orthorhombic ordered In<sub>0.25</sub>Al<sub>0.25</sub>Ga<sub>0.5</sub>Sb<sub>0.25</sub>As<sub>0.75</sub> (Pmm2, No. 25) was studied in DFT (PBEsol), where its formation energy referenced to the Pmm2 phases of InAl<sub>3</sub>SbAs<sub>3</sub> and InGa<sub>3</sub>SbAs<sub>3</sub> equals 9.767 meV/atom.